First-principles data

InGa5Te5Se, ultrathin sheet by DFT (PBE) (remark: doubtful) → ionization energy 5.26 eV
BiSi3 (Im-3m), under biaxial strain of +2% in the (001) plane by rSCAN → density of states within about 0.2 eV of the Fermi level 0.539 states/eV per atom